Computed values

Cd8S4SeTe3 (Pm, No. 6), P atom occupying a S lattice site (site 2 of 4), 1/8 substitution | DFT (r2SCAN) | lattice constant a 10.46 Å | lattice constant b 4.270 Å | lattice constant c 10.47 Å | mean distance from the doped site to its 4 nearest neighbours 2.502 Å | change in volume per atom -0.355 %
PdSbF6 (Fm-3m, No. 225), Bi atom occupying a Sb lattice site, 1/4 substitution | DFT (r2SCAN) | lattice constant a 8.478 Å | mean distance from the doped site to its 6 nearest neighbours 2.245 Å | change in volume per atom 1.277 %